Calculated properties

According to r2SCAN, Ba₃Ga₂In₂ in No. 71 has a Ba 5d PDOS at E_F (states/eV/Ba atom) of 0.18, an In 5s PDOS at E_F (states/eV/In atom) of 0.007, an In 5p PDOS at E_F (states/eV/In atom) of 0.20, a Ga 4s PDOS at E_F (states/eV/Ga atom) of 0.005 and a Ga 4p PDOS at E_F (states/eV/Ga atom) of 0.16.
At the r2SCAN level, Al₃LaY₂ in No. 123 shows a La 5d PDOS at E_F (states/eV/La atom) of 0.45, a La 4f PDOS at E_F (states/eV/La atom) of 0.12, an Y 4d PDOS at E_F (states/eV/Y atom) of 0.38 and an Al 3p PDOS at E_F (states/eV/Al atom) of 0.21.
According to r2SCAN, EuAu3In3 in Pmmn has a Eu 5d PDOS at E_F (states/eV/Eu atom) of 0.40, a Eu 4f PDOS at E_F (states/eV/Eu atom) of 0.55, an Au 5d PDOS at E_F (states/eV/Au atom) of 0.071, an In 5s PDOS at E_F (states/eV/In atom) of 0.082 and an In 5p PDOS at E_F (states/eV/In atom) of 0.37.
According to r2SCAN, Al₇Ca₃Ir₄ in No. 12 has a Ca 3d PDOS at E_F (states/eV/Ca atom) of 0.28, an Ir 5d PDOS at E_F (states/eV/Ir atom) of 0.40 and an Al 3p PDOS at E_F (states/eV/Al atom) of 0.35.
According to r2SCAN, Co₂InSc₂ in No. 71 has a Sc 3d PDOS at E_F (states/eV/Sc atom) of 0.57, a Co 3d PDOS at E_F (states/eV/Co atom) of 0.59, an In 5s PDOS at E_F (states/eV/In atom) of 0.025 and an In 5p PDOS at E_F (states/eV/In atom) of 0.46.
At the r2SCAN level, CoIrV in No. 194 shows a V 3d PDOS at E_F (states/eV/V atom) of 0.53, a Co 3d PDOS at E_F (states/eV/Co atom) of 0.25 and an Ir 5d PDOS at E_F (states/eV/Ir atom) of 0.40.
According to r2SCAN, Al₂Cu₇Y₃ in No. 166 has an Y 4d PDOS at E_F (states/eV/Y atom) of 1.05, a Cu 3d PDOS at E_F (states/eV/Cu atom) of 0.14 and an Al 3p PDOS at E_F (states/eV/Al atom) of 0.46.
According to r2SCAN, Si₄W₃Zr₂ in No. 62 has a Zr 4d PDOS at E_F (states/eV/Zr atom) of 0.62, a W 5d PDOS at E_F (states/eV/W atom) of 0.75 and a Si 3p PDOS at E_F (states/eV/Si atom) of 0.11.